Relaxed structures from a DFT study of interstitial Na at the threading screw (c-type) dislocation in AlN (P63mc)

They can include metastable forms and reference structures, such as a clean host or a free molecule. Learned potentials proposed many of the starting structures, and made any amorphous part.

The defect in the dipole's cell (Al336N336Na, charge -3), relaxed in r2SCAN:
673
Lattice="17.0646 -18.8737 2.4891 20.2065 18.8737 -2.4891 0 0 9.9566" pbc="T T T"
N 26.629 11.679 -1.445
N 15.846 14.325 -1.362
N 17.38 11.674 -1.342
N 23.542 11.707 -1.258
N 20.454 11.7 -1.222
N 18.907 14.413 -1.142
N 22.004 14.414 -1.091
Al 14.227 9.883 -1.01
Al 26.659 9.884 -0.89
N 20.45 17.118 -0.861
Al 15.795 7.227 -0.8
Al 17.349 9.886 -0.761
Al 15.798 12.539 -0.841
Al 25.083 7.218 -0.738
Al 20.446 9.896 -0.654
Al 23.547 9.906 -0.697
Al 25.117 12.589 -0.708
Al 18.889 7.192 -0.621
Al 21.992 7.197 -0.599
Al 18.896 12.594 -0.647
Al 22.004 12.598 -0.6
Al 17.332 15.286 -0.576
Al 17.326 4.502 -0.508
Al 23.553 4.5 -0.469
Al 20.434 4.502 -0.414
Al 20.453 15.289 -0.441
Al 15.78 1.814 -0.222
Al 18.877 1.815 -0.155
Al 25.11 1.779 -0.202
Al 21.976 1.811 -0.139
N 4.916 4.52 -0.148
Al 1.819 0.888 0.028
Al 4.906 0.89 0.026
N 9.288 2.137 0.046
Al 32.869 0.919 0.091
Al 35.995 0.88 0.059
N 32.831 4.494 0.139
N 7.969 4.645 0.055
Al 17.303 -0.874 0.165
Al 20.421 -0.876 0.159
Al 23.531 -0.875 0.219
Al 7.937 0.954 0.153
N 28.046 -2.037 0.323
Al 14.144 -0.877 0.306
Al 26.598 -0.875 0.413
Al 6.465 3.599 0.43
N 9.592 7.226 0.399
Al 15.766 -3.571 0.548
Al 25.073 -3.588 0.624
Al 10.993 1.473 0.56
N 29.677 4.411 0.64
N 11.133 4.548 0.566
N 11.151 9.894 0.567
N 29.772 -4.519 0.709
Al 31.311 3.487 0.789
Al 9.445 3.783 0.827
Al 7.981 6.356 0.794
N 12.705 7.211 0.773
Al 26.602 -6.334 0.947
Al 12.678 -3.589 0.864
N 28.18 7.176 0.86
N 14.257 9.895 0.891
N 7.952 -4.515 0.997
Al 28.091 -3.723 1.05
N 31.473 -1.964 1.036
Al 29.697 -1.382 0.963
N 12.793 1.965 1.008
N 26.626 9.872 1.011
N 9.51 -1.821 1.059
N 14.281 4.564 1.118
N 15.813 7.215 1.099
N 17.36 9.899 1.137
N 15.812 12.585 1.054
Al 11.127 -6.296 1.171
N 26.584 4.492 1.157
Al 29.768 6.236 1.229
Al 11.11 6.304 1.178
N 25.055 7.201 1.157
N 20.442 9.902 1.247
N 23.529 9.907 1.203
N 25.087 12.599 1.194
Al 9.567 -8.99 1.298
Al 29.734 -6.312 1.295
N 4.896 -4.47 1.299
N 18.891 7.185 1.279
N 21.977 7.191 1.303
Al 12.669 8.992 1.334
N 18.903 12.614 1.253
N 21.993 12.612 1.299
N 17.354 15.323 1.318
Al 9.545 -3.643 1.438
N 17.327 4.473 1.392
N 23.51 4.481 1.434
Al 28.219 8.97 1.445
Al 8.007 -6.305 1.521
N 6.448 -1.768 1.462
N 34.398 -1.733 1.533
N 20.419 4.477 1.488
Al 14.225 11.68 1.479
N 20.452 15.313 1.458
Al 31.321 -3.692 1.599
N 3.357 -1.761 1.611
Al 12.683 3.67 1.558
Al 14.228 6.338 1.602
Al 26.636 6.306 1.636
Al 15.785 9.003 1.635
Al 26.651 11.653 1.638
N 15.704 1.753 1.675
N 18.843 1.771 1.744
N 24.958 1.754 1.7
Al 28.101 3.615 1.75
Al 25.094 8.992 1.714
Al 17.344 11.685 1.737
Al 15.784 14.373 1.7
N 21.932 1.772 1.764
Al 17.322 6.294 1.845
Al 18.889 8.988 1.81
Al 21.993 8.995 1.84
Al 23.553 11.695 1.821
Al 6.477 -3.597 1.856
Al 10.874 -0.947 1.862
N 1.802 0.931 1.927
N 4.891 0.939 1.928
N 27.898 1.776 1.945
Al 20.431 6.295 1.947
Al 23.537 6.297 1.89
Al 20.445 11.694 1.855
Al 18.887 14.394 1.932
Al 3.365 -3.589 2.026
N 35.961 0.94 1.951
N 7.905 0.953 2.006
N 32.752 1.025 2.016
Al 15.739 3.61 1.978
Al 25.067 3.59 2.019
Al 22.005 14.39 1.986
Al 7.977 -0.88 2.099
N 17.299 -0.925 2.059
N 20.419 -0.921 2.062
N 23.531 -0.932 2.131
Al 32.792 -0.891 2.136
Al 18.858 3.603 2.135
N 14.119 -0.935 2.215
N 10.791 0.77 2.171
Al 21.97 3.604 2.153
Al 20.45 17.078 2.215
N 18.878 -14.367 2.287
N 18.872 -3.603 2.321
N 26.626 -0.984 2.316
Al 1.81 -0.902 2.314
Al 4.927 -0.903 2.267
Al 35.955 -0.9 2.301
Al 29.232 0.586 2.276
Al 13.989 1.008 2.319
N 6.473 3.633 2.335
N 15.761 -14.363 2.361
N 15.757 -3.609 2.445
N 21.983 -3.607 2.353
Al 17.262 0.919 2.407
Al 20.389 0.915 2.449
N 17.325 -11.682 2.49
N 20.431 -11.669 2.47
N 18.879 -8.982 2.529
N 17.323 -6.294 2.523
N 20.43 -6.286 2.481
N 25.091 -3.629 2.529
Al 23.465 0.915 2.472
Al 26.401 0.851 2.46
N 23.521 -11.63 2.597
N 15.776 -9.005 2.632
N 21.98 -8.967 2.572
N 23.54 -6.295 2.592
Al 3.363 1.786 2.617
N 14.208 -11.678 2.66
N 14.224 -6.358 2.711
N 12.68 -3.75 2.743
Al 18.856 -1.77 2.737
Al 6.442 1.788 2.702
Al 34.4 1.791 2.677
N 9.568 3.677 2.674
N 31.297 3.675 2.721
N 8.026 6.328 2.692
Al 17.331 -15.289 2.816
Al 20.434 -15.292 2.808
N 25.096 -8.983 2.76
N 26.645 -6.321 2.848
Al 21.972 -1.777 2.77
Al 15.731 -1.746 2.806
N 29.721 -1.151 2.828
N 12.646 -9 2.874
N 28.174 -3.685 2.945
Al 25.078 -1.795 2.922
Al 9.533 1.792 2.922
Al 4.921 4.489 2.927
Al 14.23 -15.286 2.96
Al 18.886 -12.594 3.006
N 11.077 -11.691 2.967
Al 17.325 -4.469 3.016
Al 20.423 -4.469 2.973
Al 15.784 -12.591 3.098
Al 21.977 -12.584 3.059
Al 17.341 -9.897 3.141
Al 20.43 -9.883 3.113
Al 18.882 -7.177 3.099
Al 21.972 -7.172 3.138
N 11.086 -6.315 3.069
Al 23.521 -4.48 3.079
N 11.153 6.278 3.077
N 29.744 6.332 3.128
Al 23.513 -9.866 3.236
N 9.53 -8.998 3.196
Al 15.799 -7.211 3.213
N 29.774 -6.297 3.195
Al 14.26 -4.56 3.227
Al 8.008 4.503 3.18
Al 32.898 4.541 3.171
N 12.705 8.975 3.234
Al 12.671 -12.59 3.331
Al 14.233 -9.891 3.311
Al 25.064 -7.195 3.325
N 9.417 -3.758 3.318
Al 12.764 -2.008 3.325
Al 31.346 1.968 3.347
N 28.184 8.992 3.346
N 7.95 -6.339 3.421
Al 26.586 -4.526 3.374
Al 28.16 -1.868 3.357
N 12.708 3.549 3.424
N 14.264 11.669 3.377
Al 26.628 -9.876 3.493
Al 12.678 -7.204 3.476
N 31.326 -3.586 3.486
N 14.258 6.284 3.493
N 26.581 6.361 3.531
Al 9.569 7.182 3.475
N 15.811 8.981 3.532
N 26.633 11.681 3.537
Al 11.119 -9.903 3.601
Al 28.18 -7.193 3.622
N 11.023 -1.507 3.566
N 28.088 3.84 3.584
N 25.068 9.012 3.611
Al 11.119 9.88 3.647
N 17.374 11.674 3.633
N 15.852 14.354 3.585
Al 11.108 -4.497 3.651
Al 11.121 4.445 3.666
Al 29.758 4.572 3.735
N 17.347 6.27 3.743
N 18.905 8.976 3.709
N 21.99 8.99 3.741
N 23.544 11.71 3.721
Al 9.564 -7.208 3.813
Al 29.721 -4.516 3.793
N 6.426 -3.575 3.764
N 20.437 6.276 3.845
N 23.521 6.283 3.791
N 20.456 11.696 3.756
N 18.915 14.4 3.835
N 3.34 -3.566 3.926
N 29.694 1.297 3.863
N 15.783 3.559 3.867
N 25.055 3.57 3.92
Al 12.66 7.177 3.86
Al 28.204 7.203 3.932
N 22.011 14.412 3.887
N 7.948 -0.869 3.958
N 32.811 -0.813 4.04
N 18.876 3.575 4.032
Al 14.223 9.875 3.97
Al 7.97 -4.585 4.124
Al 9.367 -2.044 4.089
Al 31.14 -1.772 4.139
Al 27.961 2.019 4.137
N 21.968 3.576 4.051
Al 26.658 9.887 4.089
Al 15.795 12.557 4.121
N 20.47 17.11 4.116
N 1.802 -0.873 4.214
N 4.899 -0.871 4.168
N 35.958 -0.867 4.196
Al 14.164 4.466 4.171
Al 15.771 7.188 4.176
Al 25.075 7.236 4.242
Al 17.34 9.879 4.214
N 14.091 0.829 4.256
N 26.504 0.817 4.314
N 17.29 0.874 4.297
N 20.408 0.883 4.346
Al 26.568 4.624 4.266
Al 20.442 9.892 4.324
Al 23.545 9.91 4.281
Al 18.897 12.585 4.33
Al 25.121 12.595 4.271
Al 4.909 -4.492 4.378
N 23.497 0.881 4.373
Al 18.878 7.187 4.355
Al 21.986 7.198 4.381
Al 22.005 12.597 4.378
Al 17.345 15.267 4.403
N 3.393 1.817 4.516
Al 17.296 4.49 4.47
Al 23.533 4.501 4.511
Al 20.46 15.283 4.536
Al 6.48 -1.791 4.572
N 18.886 -1.803 4.639
Al 34.354 -1.786 4.585
N 6.522 1.819 4.604
N 34.492 1.858 4.563
Al 20.42 4.498 4.564
N 17.323 -15.25 4.715
N 20.431 -15.253 4.708
Al 3.368 -1.798 4.691
N 15.797 -1.826 4.707
N 22.007 -1.805 4.671
Al 15.672 1.792 4.682
N 25.16 -1.816 4.828
Al 12.323 1.304 4.802
Al 18.837 1.807 4.809
Al 21.957 1.814 4.848
Al 25.061 1.811 4.831
N 9.698 1.91 4.779
N 4.946 4.509 4.829
N 14.212 -15.232 4.85
N 18.885 -12.57 4.906
N 17.332 -4.502 4.915
N 20.442 -4.489 4.874
N 15.774 -12.564 4.996
N 21.988 -12.561 4.96
N 17.338 -9.89 5.04
N 20.439 -9.875 5.013
N 18.888 -7.187 4.999
N 21.995 -7.179 5.039
N 23.563 -4.493 4.983
Al 1.842 0.89 5.003
Al 4.958 0.884 5.012
Al 36.023 0.898 5.013
Al 17.325 -17.083 5.111
N 23.542 -9.868 5.135
N 15.796 -7.224 5.11
N 14.261 -4.611 5.125
Al 17.328 -0.874 5.142
Al 20.437 -0.877 5.139
Al 8.165 0.946 5.077
N 8.066 4.532 5.071
N 32.947 4.669 5.063
N 12.661 -12.527 5.217
N 14.22 -9.872 5.208
N 25.105 -7.195 5.222
N 12.891 -2.093 5.161
Al 23.562 -0.874 5.203
Al 33.009 0.945 5.157
N 31.628 2.156 5.204
N 26.675 -4.51 5.266
N 28.401 -1.78 5.297
Al 14.263 -0.94 5.304
Al 15.785 -14.386 5.446
Al 18.886 -14.39 5.365
N 26.662 -9.885 5.391
N 12.655 -7.209 5.376
Al 18.883 -3.568 5.398
Al 21.99 -3.569 5.432
Al 26.707 -0.839 5.401
Al 6.497 3.583 5.419
N 9.612 7.2 5.372
Al 20.435 -11.683 5.548
N 11.096 -9.875 5.499
N 28.223 -7.204 5.521
Al 15.78 -3.589 5.511
Al 11.226 -1.201 5.516
N 11.152 9.881 5.545
Al 17.343 -11.691 5.569
Al 18.888 -8.979 5.606
Al 17.34 -6.278 5.598
Al 20.434 -6.267 5.56
N 11.087 -4.524 5.555
Al 25.095 -3.567 5.623
N 11.214 4.496 5.572
N 29.767 4.587 5.604
Al 14.242 -11.67 5.73
Al 23.523 -11.674 5.684
Al 15.801 -8.998 5.711
Al 21.98 -8.971 5.653
N 9.531 -7.204 5.713
Al 23.535 -6.272 5.673
N 29.795 -4.526 5.684
Al 29.869 1.544 5.67
Al 9.598 3.536 5.743
Al 25.08 -8.987 5.839
Al 14.263 -6.343 5.801
Al 31.456 3.879 5.836
Al 8.023 6.292 5.761
N 12.71 7.196 5.757
N 28.172 7.217 5.837
Al 12.681 -8.99 5.95
Al 26.633 -6.294 5.923
Al 12.756 -3.739 5.902
N 9.439 -1.887 5.911
N 14.259 9.878 5.868
Al 11.127 -11.666 6.038
N 7.98 -4.524 6.023
Al 28.198 -3.579 5.984
N 26.63 9.905 5.989
N 15.841 12.531 6.02
Al 11.122 -6.304 6.129
N 31.373 -1.826 6.082
N 28.104 1.963 6.072
N 14.294 4.508 6.064
N 26.535 4.585 6.126
Al 11.12 6.271 6.15
N 15.817 7.198 6.07
N 25.054 7.231 6.139
N 17.369 9.877 6.112
Al 29.78 6.342 6.237
N 20.447 9.899 6.225
N 23.529 9.919 6.18
N 18.912 12.602 6.233
N 25.096 12.615 6.171
Al 9.567 -8.99 6.272
Al 29.735 -6.306 6.285
N 4.905 -4.461 6.278
N 18.898 7.181 6.255
N 21.982 7.193 6.281
Al 12.671 8.979 6.312
N 21.999 12.614 6.277
N 17.369 15.297 6.313
N 17.346 4.48 6.372
N 23.524 4.478 6.411
Al 28.215 9.002 6.427
Al 14.234 11.661 6.449
N 20.463 15.309 6.436
Al 8.015 -6.314 6.514
Al 31.323 -3.653 6.503
Al 9.581 -3.614 6.465
N 34.436 -1.778 6.488
N 6.497 -1.732 6.474
N 12.886 1.794 6.545
Al 28.153 3.721 6.527
N 20.436 4.475 6.465
Al 14.236 6.305 6.548
N 3.377 -1.759 6.593
N 15.859 1.77 6.58
Al 12.729 3.636 6.553
Al 26.633 6.35 6.649
Al 15.788 8.988 6.607
Al 26.669 11.691 6.615
Al 29.86 -1.009 6.67
N 18.897 1.771 6.712
N 21.993 1.772 6.746
N 25.119 1.765 6.723
Al 25.096 9.017 6.696
Al 17.362 11.655 6.715
Al 15.838 14.278 6.694
Al 6.492 -3.581 6.831
Al 17.33 6.295 6.824
Al 18.897 8.981 6.788
Al 21.999 8.997 6.818
Al 20.455 11.691 6.834
Al 23.561 11.705 6.799
N 1.85 0.93 6.903
N 4.957 0.939 6.906
N 36.056 0.936 6.913
Al 15.775 3.604 6.941
Al 20.439 6.293 6.924
Al 23.545 6.301 6.865
Al 18.907 14.382 6.914
N 17.358 -17.048 7.006
Al 3.372 -3.588 7.007
N 20.446 -0.92 7.04
N 33.112 0.908 6.998
N 8.162 1.018 6.996
Al 25.107 3.623 7.019
Al 22.017 14.392 6.964
Al 8.136 -0.901 7.067
N 17.328 -0.926 7.051
N 23.575 -0.924 7.099
Al 32.895 -0.914 7.112
Al 18.879 3.603 7.107
Al 21.99 3.605 7.136
N 14.231 -0.954 7.182
Al 11.654 0.516 7.188
Al 20.465 17.076 7.191
N 15.791 -14.351 7.345
N 18.896 -14.367 7.266
N 18.885 -3.604 7.298
N 21.998 -3.602 7.331
N 26.765 -0.959 7.292
Al 1.828 -0.904 7.292
Al 4.956 -0.901 7.251
Al 35.98 -0.904 7.262
N 30.223 0.75 7.263
Al 14.404 0.888 7.298
N 6.497 3.636 7.314
N 20.445 -11.674 7.449
N 15.773 -3.619 7.416
Al 17.353 0.919 7.394
Al 20.441 0.917 7.426
Al 23.562 0.924 7.448
N 17.34 -11.674 7.468
N 18.888 -8.981 7.507
N 17.333 -6.293 7.499
N 20.439 -6.287 7.46
N 25.114 -3.604 7.516
Al 26.749 0.981 7.454
N 23.549 -11.667 7.579
N 14.245 -11.623 7.63
N 15.789 -8.985 7.61
N 21.992 -8.976 7.551
N 23.55 -6.291 7.571
Al 3.404 1.786 7.591
Al 6.526 1.779 7.637
N 9.613 3.712 7.645
N 25.102 -8.996 7.735
N 14.23 -6.335 7.7
Al 18.882 -1.773 7.718
Al 22.003 -1.769 7.746
N 11.114 -1.151 7.704
Al 34.555 1.791 7.693
Al 31.624 1.905 7.67
N 31.359 3.748 7.679
N 8.033 6.351 7.651
Al 17.349 -15.286 7.797
Al 20.454 -15.293 7.784
N 26.65 -6.336 7.814
N 12.688 -3.72 7.782
Al 15.77 -1.781 7.818
Al 14.244 -15.255 7.922
N 11.1 -11.638 7.945
N 12.656 -8.978 7.851
N 28.207 -3.71 7.868
Al 25.132 -1.743 7.889
Al 4.933 4.482 7.909
Al 18.896 -12.592 7.984
Al 21.991 -12.594 8.04
N 11.086 -6.303 8.032
Al 17.337 -4.474 7.992
Al 20.436 -4.468 7.951
N 11.155 6.33 8.048
Al 15.797 -12.575 8.07
Al 17.348 -9.889 8.119
Al 20.437 -9.885 8.091
Al 18.889 -7.177 8.077
Al 21.981 -7.175 8.115
Al 23.537 -4.469 8.059
Al 8.016 4.538 8.118
N 29.76 6.342 8.132
Al 23.526 -9.887 8.211
N 9.532 -8.974 8.175
Al 15.806 -7.195 8.196
N 29.773 -6.321 8.184
Al 14.272 -4.533 8.234
Al 12.666 -1.899 8.192
Al 9.56 1.967 8.188
Al 32.924 4.541 8.204
N 12.708 8.992 8.211
Al 12.725 -12.491 8.319
Al 14.25 -9.857 8.291
Al 25.068 -7.204 8.297
Al 26.606 -4.541 8.319
N 28.139 3.815 8.335
N 28.184 8.991 8.327
N 14.266 11.672 8.35
Al 12.682 -7.188 8.45
N 7.984 -6.283 8.409
N 31.419 -3.764 8.392
N 9.544 -3.571 8.364
Al 28.113 -1.968 8.441
N 12.811 3.803 8.417
N 14.295 6.351 8.449
Al 26.632 -9.896 8.467
N 29.877 -1.402 8.526
N 26.595 6.341 8.539
Al 9.563 7.204 8.454
N 15.822 9.003 8.507
Al 11.127 -9.864 8.582
Al 28.178 -7.207 8.603
Al 11.137 -4.516 8.646
Al 11.133 4.541 8.639
N 25.07 9.006 8.592
Al 11.117 9.881 8.625
N 6.449 -3.551 8.724
N 11.263 1.361 8.702
Al 29.755 4.526 8.657
N 17.357 6.283 8.726
N 18.91 8.979 8.689
N 21.992 8.991 8.719
Al 9.573 -7.19 8.803
Al 29.745 -4.532 8.755
N 15.809 3.58 8.85
N 20.443 6.278 8.824
N 23.523 6.281 8.764
Al 12.674 7.204 8.829
N 3.354 -3.563 8.905
N 25.076 3.576 8.912
Al 28.215 7.195 8.917
N 32.889 -0.888 8.991
N 8.082 -0.832 8.976
N 18.894 3.578 9.007
N 21.981 3.579 9.033
Al 8.034 -4.489 9.07
Al 9.777 -1.756 9.065
N 4.929 -0.868 9.146
Al 30.196 0.371 9.11
N 14.346 0.857 9.138
Al 12.923 2.064 9.126
Al 31.489 -2.091 9.158
N 1.814 -0.874 9.192
N 35.979 -0.871 9.165
Al 26.68 4.535 9.194
Al 14.273 4.612 9.19
N 26.565 0.761 9.325
N 17.347 0.887 9.296
N 20.426 0.883 9.323
N 23.505 0.874 9.333
Al 4.934 -4.477 9.353
Al 6.551 -1.783 9.515
N 3.355 1.82 9.488
N 6.419 1.846 9.526
N 18.866 -1.803 9.617
N 21.983 -1.806 9.646
Al 34.41 -1.8 9.585
N 31.338 1.8 9.575
N 34.443 1.821 9.592
N 17.343 -15.252 9.699
N 20.449 -15.254 9.684
Al 3.389 -1.796 9.666
N 15.728 -1.809 9.717
Na 28.339 2.04 9.657
N 14.234 -15.241 9.83
N 25.084 -1.84 9.785
N 18.889 -12.568 9.884
N 21.992 -12.565 9.94
N 17.314 -4.493 9.894
N 20.43 -4.489 9.852
N 15.781 -12.558 9.971
N 17.334 -9.881 10.019
N 20.436 -9.876 9.991
N 18.879 -7.183 9.978
N 21.984 -7.182 10.014
N 23.539 -4.505 9.958
Al 17.378 -17.085 10.092
N 23.534 -9.871 10.108
N 15.779 -7.199 10.093
N 14.214 -4.534 10.121
N 12.57 -1.858 10.088
N 12.684 -12.525 10.221
N 14.222 -9.865 10.191
N 25.083 -7.216 10.196
N 26.617 -4.591 10.218
Al 18.9 -14.389 10.344
N 12.647 -7.197 10.349
Al 15.799 -14.378 10.416
N 26.656 -9.875 10.367
Al 18.872 -3.567 10.377
Al 21.977 -3.57 10.408
Al 17.345 -11.686 10.547
Al 20.437 -11.684 10.526
N 11.1 -9.87 10.48
N 28.212 -7.208 10.504
Al 20.427 -6.267 10.538
N 11.068 -4.529 10.537
Al 18.886 -8.976 10.585
Al 21.975 -8.972 10.628
Al 17.332 -6.27 10.58
Al 23.523 -6.279 10.646
Al 14.256 -11.662 10.72
Al 23.522 -11.67 10.654
Al 15.796 -8.983 10.692
N 9.534 -7.2 10.701
Al 25.068 -8.994 10.816
Al 14.237 -6.301 10.776
Al 12.683 -8.98 10.931
Al 11.137 -11.662 11.028
N 17.327 -17.057 11.992
